compound  system  theory  remark  result
gaseous Ru(acac)(CO)2⁻  singlet, anion of: (acetylacetonato)dicarbonylruthenium  ωB97X-D3(BJ)  -  Ru-O distance (center to ligand) 2.126 Å; Ru-C distance (center to ligand) 1.808 Å; C-Ru-C angle 87 degrees; smallest C-Ru-O angle 94 degrees; largest C-Ru-O angle 179 degrees; O-Ru-O angle 85 degrees
the gas-phase ligand exchange Ru(acac)2(CO)2 + Si2H6 → RuH(acac)(CO)2 + CH3C(O)CHC(CH3)OSiH2SiH3  acac: acetylacetonate  ωB97X-D3(BJ)  -  Ru-O distance (reacting bond in the first reactant) 2.05 Å; Ru-O Mayer bond order (reacting bond in the first reactant) 0.96; Hirshfeld charge on the Ru in the first reactant 0.45 e; Si-H distance (reacting bond in the second reactant) 1.49 Å; Si-H Mayer bond order (reacting bond in the second reactant) 0.95; Hirshfeld charge on the Si at the reaction site in the second reactant 0.2 e
gaseous Ru(OH)2⁻  quartet, anion of: dihydroxoruthenium  ωB97X-D3(BJ)  -  Ru-O distance (center to ligand) 1.977 Å; O-Ru-O angle 178 degrees
gaseous RuOCl3⁻  singlet, anion of: trichlorooxoruthenium  ωB97X-D3(BJ)  -  Ru-O distance 1.631 Å; Ru-Cl distance (center to ligand) 2.283 Å; Cl-Ru-Cl angle 99 degrees; Cl-Ru-O angle 118 degrees
gaseous Ru(O2CH)3⁻  singlet, anion of: tris(formato)ruthenium  ωB97X-D3(BJ)  -  Ru-O distance (center to ligand) 2.165 Å; smallest O-Ru-O angle 61 degrees; largest O-Ru-O angle 164 degrees
Ru(C6H6) + N2O → RuO(C6H6) + N2 (O transfer, gas phase)  -  ωB97X-D3(BJ)  -  Ru-O distance (new bond in the first product) 1.71 Å; Ru-O Mayer bond order (new bond in the first product) 1.83; Hirshfeld charge on the Ru in the first product 0.35 e
gaseous Ru(OMe)⁻  quintet, anion of: methoxoruthenium  ωB97X-D3(BJ)  a ground state's spin is unsure  Ru-O distance 2.005 Å
gaseous RuO2  name: ruthenium dioxide  ωB97X-D3(BJ)  -  Ru-O distance (center to ligand) 1.655 Å; O-Ru-O angle 154 degrees
gaseous Ru(OH)⁻  quintet, anion of: hydroxoruthenium  ωB97X-D3(BJ)  a ground state's spin is unsure  Ru-O distance 2.020 Å
gaseous RuOF3⁻  singlet, anion of: trifluorooxoruthenium  ωB97X-D3(BJ)  a ground state's spin is unsure  Ru-O distance 1.640 Å; Ru-F distance (center to ligand) 1.929 Å; F-Ru-F angle 94 degrees; F-Ru-O angle 123 degrees
gaseous Ru(acac)(CO)2  name: (acetylacetonato)dicarbonylruthenium  ωB97X-D3(BJ)  -  Ru-O distance (center to ligand) 2.062 Å; Ru-C distance (center to ligand) 1.874 Å; C-Ru-C angle 91 degrees; smallest C-Ru-O angle 91 degrees; largest C-Ru-O angle 179 degrees; O-Ru-O angle 88 degrees
gas-phase reaction Ru(cyclo[CHCHCHCHN])(EtCp) + Si(OH)4 → Ru(cyclo[CHCHCHCHN])(OSi(OH)3) + EtCpH  second reactant: a molecular model of a silanol, in a model with no Si-H; surface modeled: silica; EtCpH: 1-ethylcyclopentadiene  ωB97X-D3(BJ)  the new group bends back onto the metal, which a surface may not allow  Ru-O distance (new bond in the first product) 2.01 Å; Ru-O Mayer bond order (new bond in the first product) 0.56; Hirshfeld charge on the Ru in the first product 0.39 e
gaseous Ru(O)H2  name: dihydridooxoruthenium  ωB97X-D3(BJ)  -  Ru-O distance 1.654 Å; Ru-H distance (center to ligand) 1.570 Å; H-Ru-H angle 84 degrees; H-Ru-O angle 105 degrees
gaseous Ru(O)H2⁺  quartet, rearranged, cation of: dihydridooxoruthenium  ωB97X-D3(BJ)  -  Ru-O distance 1.780 Å; shortest Ru-H distance 1.554 Å
gaseous RuO⁻  quartet, anion of: ruthenium monoxide  ωB97X-D3(BJ)  -  Ru-O distance 1.705 Å
gaseous RuOCl3  name: trichlorooxoruthenium  ωB97X-D3(BJ)  -  Ru-O distance 1.618 Å; shortest Ru-Cl distance (center to ligand) 2.192 Å; longest Ru-Cl distance (center to ligand) 2.207 Å; smallest Cl-Ru-Cl angle 96 degrees; largest Cl-Ru-Cl angle 111 degrees; smallest Cl-Ru-O angle 109 degrees
gaseous RuOF4  name: tetrafluorooxoruthenium  ωB97X-D3(BJ)  -  Ru-O distance 1.581 Å; Ru-F distance (center to ligand) 1.829 Å; smallest F-Ru-F angle 83 degrees; largest F-Ru-F angle 140 degrees; F-Ru-O angle 110 degrees
gaseous RuO2Cl2⁺  doublet, cation of: dichlorodioxoruthenium  ωB97X-D3(BJ)  -  Ru-O distance (center to ligand) 1.625 Å; Ru-Cl distance (center to ligand) 2.142 Å; Cl-Ru-Cl angle 101 degrees; Cl-Ru-O angle 109 degrees; O-Ru-O angle 120 degrees